Crystal & Space group & System & Functional & Remark & Result \\
\hline
HRhS2 & Pmn21 & sheet, 1 layer & r2SCAN+D3(BJ) & - & E$_{vac}$ − E$_{CBM}$ 4.8 eV \\
MoRu2Co & P-6m2 & (11-20) surface, 4.0 Å film & DFT (r2SCAN) & - & surface energy σ 2.6 J m-2 \\
Fe$_{4}$NiAl$_{5}$ & P4/mmm, No. 123 & - & hybrid DFT (HSE06) & - & calculated energy band gap 0.0 eV \\
Rh$_{2}$NiAl & Fm$\bar{3}$m, No. 225 & (110) face, 10.4 Å thick film & hybrid DFT (HSE06) & - & calculated energy band gap 0.0 eV \\
RbCuO$_{2}$ & Cmcm, No. 63 & (100) face, 9.7 Å thick film & vdW-DF3-opt2 & - & E$_{vac}$ − E$_{VBM}$ 3.6 eV \\
InGa$_{4}$As$_{2}$Sb$_{3}$ & R3m, No. 160 & - & DFT-PBEsol & - & C33 110.9 GPa; C44 27.73 GPa; Poisson's ratio (Hill) 0.263; H$_{V}$ (empirical estimate) 4.675 GPa; longitudinal wave speed c$_{L}$ in a polycrystal 4.172 km/s; transverse sound velocity v$_{t}$ of the polycrystalline aggregate 2.366 km/s \\
CaIn$_{2}$Bi$_{2}$ & P6$_{3}$/mmc, No. 194 & - & r2SCAN+D3(BJ) & - & formation enthalpy -0.4 eV atom⁻¹ \\
Cs$_{2}$YbBr$_{4}$ & I4/mmm, No. 139 & - & DFT (r2SCAN) & - & atomic volume 41 Å3/atom \\
Cu3AgIn4Te8 & Cm & - & SevenNet-0 (machine-learned potential) & - & compression modulus 39 GPa \\
Mg$_{4}$YPt$_{2}$ & P4$_{2}$/mnm, No. 136 & (001) face, 11.1 Å thick film & hybrid DFT (HSE06) & doubtful & near-Fermi-level density of states (DOS, window half-width ≈ 0.2 eV) 0.431 states/eV per atom \\
Y$_{5}$Au$_{4}$Al & P4/mmm, No. 123 & (101) face, 7.0 Å thick film & DFT (r2SCAN) & - & near-Fermi-level density of states (DOS, window half-width ≈ 0.2 eV) 0.588 states/eV per atom \\
Cs3H2F & Immm & (001) surface, 13.0 Å film & BLYP & doubtful & calculated direct band gap 2.872 eV \\
TaW$_{2}$Co$_{12}$ & I4/m, No. 87 & - & DFT-PBEsol & - & near-Fermi-level density of states (DOS, window half-width ≈ 0.4 eV) 1.334 states/eV per atom; spin polarisation near the Fermi level -18.67 %; largest on-site spin moment 0.927 Bohr magnetons; E$_{mix}$ (ref. TaCo$_{4}$ and WCo$_{4}$, both I4/m) 0.027 meV/atom \\
Tl$_{3}$SeF & P2$_{1}$/m, No. 11 & (010) face, 8.4 Å thick film & DFT (LDA) & - & E$_{vac}$ − E$_{CBM}$ 3.0 eV \\
Hf5Te4 & I4/m & (101) surface, 10.5 Å film & MACE-MPA-0 (machine-learned potential) & - & surface energy σ 1.1 J m-2 \\
ordered CdSe$_{0.25}$Te$_{0.75}$ & P$\bar{4}$m2, No. 115 & point defect $\mathrm{V_{Te}}^{×}$ (site 2 of 2), 32-atom supercell, elemental reference states & DFT (r2SCAN) & doubtful: it includes the strain energy of another functional's geometry & defect formation energy 2.6 eV \\